First-principles data

single gas-phase pair of neutral He and Nb atoms, lowest state found, φ defined by V(r) = (Z_1Z_2e²/4πε_0r)φ(r)
functional: scalar-relativistic r²SCAN
remark: not checked against measurements
V(r)/[Z₁Z₂e²/(4πε₀r)] at a separation of 2.2 Å: 0.000105

single gas-phase pair of neutral B and Fe atoms, lowest state found, φ defined by V(r) = (Z_1Z_2e²/4πε_0r)φ(r)
functional: scalar-relativistic r²SCAN
remark: not checked against measurements
V(r)/[Z₁Z₂e²/(4πε₀r)] at a separation of 0.8 Å: 0.0206
V(r)/[Z₁Z₂e²/(4πε₀r)] at a separation of 0.9 Å: 0.0127
V(r)/[Z₁Z₂e²/(4πε₀r)] at a separation of 1 Å: 0.00747
V(r)/[Z₁Z₂e²/(4πε₀r)] at a separation of 1.1 Å: 0.00403
V(r)/[Z₁Z₂e²/(4πε₀r)] at a separation of 1.2 Å: 0.00170
V(r)/[Z₁Z₂e²/(4πε₀r)] at a separation of 1.3 Å: 0.000117

single gas-phase pair of neutral P and Cr atoms, lowest state found, φ defined by V(r) = (Z_1Z_2e²/4πε_0r)φ(r)
functional: scalar-relativistic r²SCAN
remark: not checked against measurements
V(r)/[Z₁Z₂e²/(4πε₀r)] at a separation of 0.2 Å: 0.269
V(r)/[Z₁Z₂e²/(4πε₀r)] at a separation of 0.25 Å: 0.216
V(r)/[Z₁Z₂e²/(4πε₀r)] at a separation of 0.3 Å: 0.172
V(r)/[Z₁Z₂e²/(4πε₀r)] at a separation of 0.35 Å: 0.136
V(r)/[Z₁Z₂e²/(4πε₀r)] at a separation of 0.4 Å: 0.109
V(r)/[Z₁Z₂e²/(4πε₀r)] at a separation of 0.45 Å: 0.0889

single gas-phase pair of neutral V and Sr atoms, lowest state found, φ defined by V(r) = (Z_1Z_2e²/4πε_0r)φ(r)
functional: scalar-relativistic r²SCAN
remark: not checked against measurements
V(r)/[Z₁Z₂e²/(4πε₀r)] at a separation of 0.6 Å: 0.0408
V(r)/[Z₁Z₂e²/(4πε₀r)] at a separation of 0.7 Å: 0.0286
V(r)/[Z₁Z₂e²/(4πε₀r)] at a separation of 0.8 Å: 0.0200

an isolated pair of neutral Ne and Y atoms, lowest electronic state found, the interaction energy over the bare nuclei's repulsion
functional: scalar-relativistic r²SCAN
remark: not checked against measurements
V(r)/[Z₁Z₂e²/(4πε₀r)] at a separation of 1.8 Å: 0.000834
V(r)/[Z₁Z₂e²/(4πε₀r)] at a separation of 2 Å: 0.000431
V(r)/[Z₁Z₂e²/(4πε₀r)] at a separation of 2.2 Å: 0.000238
V(r)/[Z₁Z₂e²/(4πε₀r)] at a separation of 2.4 Å: 0.000138
V(r)/[Z₁Z₂e²/(4πε₀r)] at a separation of 2.6 Å: 8.77e-05
V(r)/[Z₁Z₂e²/(4πε₀r)] at a separation of 2.8 Å: 5.85e-05

single gas-phase pair of neutral Si and W atoms, lowest state found, φ defined by V(r) = (Z_1Z_2e²/4πε_0r)φ(r)
functional: scalar-relativistic r²SCAN
remark: not checked against measurements
V(r)/[Z₁Z₂e²/(4πε₀r)] at a separation of 0.25 Å: 0.162
V(r)/[Z₁Z₂e²/(4πε₀r)] at a separation of 0.3 Å: 0.124
V(r)/[Z₁Z₂e²/(4πε₀r)] at a separation of 0.35 Å: 0.0966
V(r)/[Z₁Z₂e²/(4πε₀r)] at a separation of 0.4 Å: 0.0768
V(r)/[Z₁Z₂e²/(4πε₀r)] at a separation of 0.45 Å: 0.0615
V(r)/[Z₁Z₂e²/(4πε₀r)] at a separation of 0.5 Å: 0.0493

single gas-phase pair of neutral Ir and Au atoms, lowest state found, φ defined by V(r) = (Z_1Z_2e²/4πε_0r)φ(r)
functional: scalar-relativistic r²SCAN
remark: not checked against measurements
V(r)/[Z₁Z₂e²/(4πε₀r)] at a separation of 0.45 Å: 0.0409
V(r)/[Z₁Z₂e²/(4πε₀r)] at a separation of 0.5 Å: 0.0316
V(r)/[Z₁Z₂e²/(4πε₀r)] at a separation of 0.6 Å: 0.0195
V(r)/[Z₁Z₂e²/(4πε₀r)] at a separation of 0.7 Å: 0.0126
V(r)/[Z₁Z₂e²/(4πε₀r)] at a separation of 0.8 Å: 0.00835
V(r)/[Z₁Z₂e²/(4πε₀r)] at a separation of 0.9 Å: 0.00560

single gas-phase pair of neutral Ca and Mn atoms, lowest state found, φ defined by V(r) = (Z_1Z_2e²/4πε_0r)φ(r)
functional: scalar-relativistic r²SCAN
remark: not checked against measurements
V(r)/[Z₁Z₂e²/(4πε₀r)] at a separation of 1.1 Å: 0.00627
V(r)/[Z₁Z₂e²/(4πε₀r)] at a separation of 1.2 Å: 0.00432
V(r)/[Z₁Z₂e²/(4πε₀r)] at a separation of 1.3 Å: 0.00295
V(r)/[Z₁Z₂e²/(4πε₀r)] at a separation of 1.4 Å: 0.00203
V(r)/[Z₁Z₂e²/(4πε₀r)] at a separation of 1.5 Å: 0.00138
V(r)/[Z₁Z₂e²/(4πε₀r)] at a separation of 1.6 Å: 0.000935

single gas-phase pair of neutral Cr and Xe atoms, lowest state found, φ defined by V(r) = (Z_1Z_2e²/4πε_0r)φ(r)
functional: scalar-relativistic r²SCAN
remark: not checked against measurements
V(r)/[Z₁Z₂e²/(4πε₀r)] at a separation of 2.2 Å: 0.000233
V(r)/[Z₁Z₂e²/(4πε₀r)] at a separation of 2.4 Å: 0.000117
V(r)/[Z₁Z₂e²/(4πε₀r)] at a separation of 2.6 Å: 5.72e-05
V(r)/[Z₁Z₂e²/(4πε₀r)] at a separation of 2.8 Å: 2.71e-05
V(r)/[Z₁Z₂e²/(4πε₀r)] at a separation of 3 Å: 1.15e-05
V(r)/[Z₁Z₂e²/(4πε₀r)] at a separation of 3.25 Å: 1.93e-06

single gas-phase pair of neutral P and Cd atoms, lowest state found, φ defined by V(r) = (Z_1Z_2e²/4πε_0r)φ(r)
functional: scalar-relativistic r²SCAN
remark: not checked against measurements
V(r)/[Z₁Z₂e²/(4πε₀r)] at a separation of 0.6 Å: 0.0447
V(r)/[Z₁Z₂e²/(4πε₀r)] at a separation of 0.7 Å: 0.0321
V(r)/[Z₁Z₂e²/(4πε₀r)] at a separation of 0.8 Å: 0.0224
V(r)/[Z₁Z₂e²/(4πε₀r)] at a separation of 0.9 Å: 0.0153
V(r)/[Z₁Z₂e²/(4πε₀r)] at a separation of 1 Å: 0.0106
V(r)/[Z₁Z₂e²/(4πε₀r)] at a separation of 1.1 Å: 0.00742

an isolated pair of neutral Al and Ag atoms, lowest electronic state found, the interaction energy over the bare nuclei's repulsion
functional: scalar-relativistic r²SCAN
remark: not checked against measurements
V(r)/[Z₁Z₂e²/(4πε₀r)] at a separation of 1.8 Å: 0.000216
V(r)/[Z₁Z₂e²/(4πε₀r)] at a separation of 2 Å: -0.000221
V(r)/[Z₁Z₂e²/(4πε₀r)] at a separation of 2.2 Å: -0.000454

single gas-phase pair of neutral Li and Ba atoms, lowest state found, φ defined by V(r) = (Z_1Z_2e²/4πε_0r)φ(r)
functional: scalar-relativistic r²SCAN
remark: not checked against measurements
V(r)/[Z₁Z₂e²/(4πε₀r)] at a separation of 1.4 Å: 0.00682
V(r)/[Z₁Z₂e²/(4πε₀r)] at a separation of 1.5 Å: 0.00514
V(r)/[Z₁Z₂e²/(4πε₀r)] at a separation of 1.6 Å: 0.00386
V(r)/[Z₁Z₂e²/(4πε₀r)] at a separation of 1.8 Å: 0.00220
V(r)/[Z₁Z₂e²/(4πε₀r)] at a separation of 2 Å: 0.00128
V(r)/[Z₁Z₂e²/(4πε₀r)] at a separation of 2.2 Å: 0.000748

single gas-phase pair of neutral Ge and Kr atoms, lowest state found, φ defined by V(r) = (Z_1Z_2e²/4πε_0r)φ(r)
functional: scalar-relativistic r²SCAN
remark: not checked against measurements
V(r)/[Z₁Z₂e²/(4πε₀r)] at a separation of 0.6 Å: 0.0380
V(r)/[Z₁Z₂e²/(4πε₀r)] at a separation of 0.7 Å: 0.0247
V(r)/[Z₁Z₂e²/(4πε₀r)] at a separation of 0.8 Å: 0.0165
V(r)/[Z₁Z₂e²/(4πε₀r)] at a separation of 0.9 Å: 0.0115
V(r)/[Z₁Z₂e²/(4πε₀r)] at a separation of 1 Å: 0.00834
V(r)/[Z₁Z₂e²/(4πε₀r)] at a separation of 1.1 Å: 0.00613

Ni + Ni system (two neutral atoms in free space), lowest state found, φ defined by V(r) = (Z_1Z_2e²/4πε_0r)φ(r)
functional: scalar-relativistic r²SCAN
remark: not checked against measurements
V(r)/[Z₁Z₂e²/(4πε₀r)] at a separation of 1.2 Å: 0.00272
V(r)/[Z₁Z₂e²/(4πε₀r)] at a separation of 1.3 Å: 0.00168
V(r)/[Z₁Z₂e²/(4πε₀r)] at a separation of 1.4 Å: 0.000958
V(r)/[Z₁Z₂e²/(4πε₀r)] at a separation of 1.5 Å: 0.000472
V(r)/[Z₁Z₂e²/(4πε₀r)] at a separation of 1.6 Å: 0.000143
V(r)/[Z₁Z₂e²/(4πε₀r)] at a separation of 1.8 Å: -0.000227

single gas-phase pair of neutral K and Tc atoms, lowest state found, φ defined by V(r) = (Z_1Z_2e²/4πε_0r)φ(r)
functional: scalar-relativistic r²SCAN
remark: not checked against measurements
V(r)/[Z₁Z₂e²/(4πε₀r)] at a separation of 0.25 Å: 0.185
V(r)/[Z₁Z₂e²/(4πε₀r)] at a separation of 0.3 Å: 0.147
V(r)/[Z₁Z₂e²/(4πε₀r)] at a separation of 0.35 Å: 0.119
V(r)/[Z₁Z₂e²/(4πε₀r)] at a separation of 0.4 Å: 0.0938
V(r)/[Z₁Z₂e²/(4πε₀r)] at a separation of 0.45 Å: 0.0756
V(r)/[Z₁Z₂e²/(4πε₀r)] at a separation of 0.5 Å: 0.0620

an isolated pair of neutral Li and Rh atoms, lowest electronic state found, the interaction energy over the bare nuclei's repulsion
functional: scalar-relativistic r²SCAN
remark: not checked against measurements
V(r)/[Z₁Z₂e²/(4πε₀r)] at a separation of 1.4 Å: 0.00196
V(r)/[Z₁Z₂e²/(4πε₀r)] at a separation of 1.5 Å: 0.00106
V(r)/[Z₁Z₂e²/(4πε₀r)] at a separation of 1.6 Å: 0.000368
V(r)/[Z₁Z₂e²/(4πε₀r)] at a separation of 1.8 Å: -0.000691
V(r)/[Z₁Z₂e²/(4πε₀r)] at a separation of 2 Å: -0.00145

single gas-phase pair of neutral Ba and Pb atoms, lowest state found, φ defined by V(r) = (Z_1Z_2e²/4πε_0r)φ(r)
functional: scalar-relativistic r²SCAN
remark: not checked against measurements; lacks spin-orbit coupling, which matters here
V(r)/[Z₁Z₂e²/(4πε₀r)] at a separation of 2 Å: 0.000255
V(r)/[Z₁Z₂e²/(4πε₀r)] at a separation of 2.2 Å: 0.000110
V(r)/[Z₁Z₂e²/(4πε₀r)] at a separation of 2.4 Å: 3.13e-05
V(r)/[Z₁Z₂e²/(4πε₀r)] at a separation of 2.6 Å: -1.96e-05
V(r)/[Z₁Z₂e²/(4πε₀r)] at a separation of 2.8 Å: -4.98e-05

single gas-phase pair of neutral Cl and Au atoms, lowest state found, φ defined by V(r) = (Z_1Z_2e²/4πε_0r)φ(r)
functional: scalar-relativistic r²SCAN
remark: not checked against measurements
V(r)/[Z₁Z₂e²/(4πε₀r)] at a separation of 0.7 Å: 0.0225
V(r)/[Z₁Z₂e²/(4πε₀r)] at a separation of 0.8 Å: 0.0154
V(r)/[Z₁Z₂e²/(4πε₀r)] at a separation of 0.9 Å: 0.0105
V(r)/[Z₁Z₂e²/(4πε₀r)] at a separation of 1 Å: 0.00715
V(r)/[Z₁Z₂e²/(4πε₀r)] at a separation of 1.1 Å: 0.00491
V(r)/[Z₁Z₂e²/(4πε₀r)] at a separation of 1.2 Å: 0.00336

single gas-phase pair of neutral Ru and Pb atoms, lowest state found, φ defined by V(r) = (Z_1Z_2e²/4πε_0r)φ(r)
functional: scalar-relativistic r²SCAN
remark: not checked against measurements; lacks spin-orbit coupling, which matters here
V(r)/[Z₁Z₂e²/(4πε₀r)] at a separation of 1.1 Å: 0.00413
V(r)/[Z₁Z₂e²/(4πε₀r)] at a separation of 1.2 Å: 0.00296
V(r)/[Z₁Z₂e²/(4πε₀r)] at a separation of 1.3 Å: 0.00211
V(r)/[Z₁Z₂e²/(4πε₀r)] at a separation of 1.4 Å: 0.00148
V(r)/[Z₁Z₂e²/(4πε₀r)] at a separation of 1.5 Å: 0.00102
V(r)/[Z₁Z₂e²/(4πε₀r)] at a separation of 1.6 Å: 0.000693

single gas-phase pair of neutral Cl and Cs atoms, lowest state found, φ defined by V(r) = (Z_1Z_2e²/4πε_0r)φ(r)
functional: scalar-relativistic r²SCAN
remark: not checked against measurements
V(r)/[Z₁Z₂e²/(4πε₀r)] at a separation of 2 Å: 0.000222
V(r)/[Z₁Z₂e²/(4πε₀r)] at a separation of 2.2 Å: -0.000291
V(r)/[Z₁Z₂e²/(4πε₀r)] at a separation of 2.4 Å: -0.000621

single gas-phase pair of neutral Ar and K atoms, lowest state found, φ defined by V(r) = (Z_1Z_2e²/4πε_0r)φ(r)
functional: scalar-relativistic r²SCAN
remark: not checked against measurements
V(r)/[Z₁Z₂e²/(4πε₀r)] at a separation of 2.8 Å: 0.000134
V(r)/[Z₁Z₂e²/(4πε₀r)] at a separation of 3 Å: 7.95e-05
V(r)/[Z₁Z₂e²/(4πε₀r)] at a separation of 3.25 Å: 4.65e-05
V(r)/[Z₁Z₂e²/(4πε₀r)] at a separation of 3.5 Å: 3.06e-05

single gas-phase pair of neutral F and Y atoms, lowest state found, φ defined by V(r) = (Z_1Z_2e²/4πε_0r)φ(r)
functional: scalar-relativistic r²SCAN
remark: not checked against measurements
V(r)/[Z₁Z₂e²/(4πε₀r)] at a separation of 1 Å: 0.00939
V(r)/[Z₁Z₂e²/(4πε₀r)] at a separation of 1.1 Å: 0.00602
V(r)/[Z₁Z₂e²/(4πε₀r)] at a separation of 1.2 Å: 0.00355
V(r)/[Z₁Z₂e²/(4πε₀r)] at a separation of 1.3 Å: 0.00170
V(r)/[Z₁Z₂e²/(4πε₀r)] at a separation of 1.4 Å: 0.000302
V(r)/[Z₁Z₂e²/(4πε₀r)] at a separation of 1.5 Å: -0.000733

single gas-phase pair of neutral Al and Zn atoms, lowest state found, φ defined by V(r) = (Z_1Z_2e²/4πε_0r)φ(r)
functional: scalar-relativistic r²SCAN
remark: not checked against measurements
V(r)/[Z₁Z₂e²/(4πε₀r)] at a separation of 1.1 Å: 0.00755
V(r)/[Z₁Z₂e²/(4πε₀r)] at a separation of 1.2 Å: 0.00552
V(r)/[Z₁Z₂e²/(4πε₀r)] at a separation of 1.3 Å: 0.00410
V(r)/[Z₁Z₂e²/(4πε₀r)] at a separation of 1.4 Å: 0.00306
V(r)/[Z₁Z₂e²/(4πε₀r)] at a separation of 1.5 Å: 0.00228
V(r)/[Z₁Z₂e²/(4πε₀r)] at a separation of 1.6 Å: 0.00168

an isolated pair of neutral Cd and Sb atoms, lowest electronic state found, the interaction energy over the bare nuclei's repulsion
functional: scalar-relativistic r²SCAN
remark: not checked against measurements
V(r)/[Z₁Z₂e²/(4πε₀r)] at a separation of 1.4 Å: 0.00196
V(r)/[Z₁Z₂e²/(4πε₀r)] at a separation of 1.5 Å: 0.00137
V(r)/[Z₁Z₂e²/(4πε₀r)] at a separation of 1.6 Å: 0.000964
V(r)/[Z₁Z₂e²/(4πε₀r)] at a separation of 1.8 Å: 0.000466
V(r)/[Z₁Z₂e²/(4πε₀r)] at a separation of 2 Å: 0.000211
V(r)/[Z₁Z₂e²/(4πε₀r)] at a separation of 2.2 Å: 8.44e-05